{"formula": "zinc blende ZnO with Li on 25% of the cation sites and B on 25% of the cation sites", "case": "stress-free, one quasi-random Zn24Li12B12O48 cell", "xc": "r²SCAN+rVV10", "remark": "not checked against measurements", "a-axis length [Å]": 4.297}
{"formula": "Sc(N(CH3)2)3 adsorbed on Al/Sc-terminated Al3Sc(111) precovered with 6.9 CH3 per nm²", "case": "2.03 nm² cell", "xc": "rev-vdW-DF2", "remark": "this method missed its lab check on clean surfaces", "adsorption energy E_ads (negative = bound) [eV]": -1.21}
{"formula": "W(NtBu)2(NMe2)2 adsorbed on bare In0.5Ga0.5As(110)", "case": "coverage 0.51 per nm², intact", "xc": "r²SCAN+rVV10", "remark": "this method missed its lab check; the alloy is an ordered stand-in", "adsorption energy (negative if bound) [eV]": -1.48}
{"formula": "MoSSe/MoSSe bilayer in AbA AbA stacking whose lower layer has its S side up and upper layer its S side down, sequence Se-Mo-S then S-Mo-Se from the bottom", "case": "at +4% biaxial strain, sites lettered from the bottom, anions in capitals", "xc": "rev-vdW-DF2", "remark": "not checked against measurements; sensitive to the choice of valence shells", "energy relative to AbA BcB stacking [meV per unit cell]": 90.12, "van der Waals gap (distance between facing atomic planes) [Å]": 3.606}
{"formula": "near-interface O vacancy in SiO2/GaN(1-100)", "case": "0.7 Å into the amorphous SiO2 from interface 1, total charge 0, reaction: the O vacancy + H2 → 2 H on its cations", "xc": "r²SCAN+rVV10 + transition-state theory with a kT/h prefactor", "remark": "one path at one site in one model; an end point may not be fully relaxed; more than one step, with one saddle converged; not checked against measurements", "log10(k_forward [s⁻¹]), ZPE included, at 125 °C": -8.3, "log10(k_forward [s⁻¹]), ZPE included, at 400 °C": 0.6}
{"formula": "6-coordinate surface site on α-AlF3(01-12)", "case": "top Al atom (originally bonded to 6 F) carrying 2 Cl (the surface has 2 F fewer), 1.92 nm² cell", "xc": "r²SCAN+rVV10", "remark": "a state may be metastable", "Bader charge of the Al atom [e]": 2.61, "total Bader charge of the ligands [e]": -1.59, "outward shift of the Al atom [Å]": -0.10, "bond length from the Al atom to its nearest bonded surface atom [Å]": 1.78, "residual coordination number of the Al atom to the surface": 4}
{"formula": "isolated Zr adatom at the A step of stepped Hf(0001) (square microfacet)", "xc": "transition-state theory on r²SCAN+rVV10 with PBEsol's prefactor", "remark": "this method missed its lab check on barriers; the slab's magnetism may be an artefact; the prefactor is assumed, and may be tenfold off", "step-down hop rate per path at 25 °C [s⁻¹]": 8.6e-16, "step-down hop rate per path at 100 °C [s⁻¹]": 3e-10, "step-down hop rate per path at 250 °C [s⁻¹]": 0.00062, "step-down hop rate per path at 400 °C [s⁻¹]": 2.0}
{"formula": "non-crystalline InGaZnO4 formed by cooling at 270 kelvin per picosecond", "case": "O atom (bonded to 1 In, 2 Ga and 1 Zn; to 1 In and 2 Ga without the defect; 3.91 Å from the defect) at an O vacancy with one H 3.5 Å away (charge -1; as H on metal; the missing O was bonded to 1 In and 3 Zn; the metals nearest to the vacant site are In at 1.6 Å, In at 1.8 Å, Zn at 2.0 Å, Zn at 3.6 Å and In at 3.9 Å)", "xc": "LAK on r²SCAN geometries", "remark": "such values missed their lab check; a learned potential made the glass; metals trap two of the electrons, and in HSE06 such forms are almost never as stable as charge +1; includes a lasting rearrangement of the glass", "electric quadrupole coupling constant C_Q of the O-17 nucleus [MHz]": 2.99}